Task: estimate the r²SCAN result for Ag solute in cubic Ta (No. 229) (remark: this method missed its lab check on differences between solutes).
Answer: equilibrium vacancy-mechanism diffusion activation energy Q, measured from its lowest-energy site 4.04 eV

Q: What does PBEsol on r²SCAN geometries give for Si solute in hexagonal Zr (No. 194) (remark: the same calculation in r2SCAN missed its lab check on differences between solutes)?
A: The equilibrium vacancy-mechanism diffusion activation energy Q, measured from its lowest-energy site is 3.36 eV.

Task: estimate the r²SCAN result for dissolved Ti in W (Im-3m) (remark: this method missed its lab check on differences between solutes).
Answer: equilibrium vacancy-mechanism diffusion activation energy Q, measured from its lowest-energy site 5.62 eV

Task: estimate the PBEsol on r²SCAN geometries result for Ta solute in hexagonal Re (No. 194) (remark: the same calculation in r2SCAN missed its lab check on differences between solutes).
Answer: equilibrium vacancy-mechanism diffusion activation energy Q, measured from its lowest-energy site 4.98 eV